Q: What does DFT-r2SCAN give for an O atom (bonded to 2 In and 1 Zn; 3.99 Å from the defect) at interstitial H (charge +1; as a hydroxyl; nearest metals Ga at 2.3 Å, Zn at 2.6 Å, Zn at 2.8 Å, Ga at 3.3 Å and In at 3.5 Å) in amorphous InGaZnO4 with a low mass density of 5.24 g cm⁻³ (remark: such values missed their lab check; a learned potential made the glass)?
A: The oxygen-17 quadrupolar coupling C_Q is 5.07 MHz and the electric field gradient asymmetry parameter is 0.45.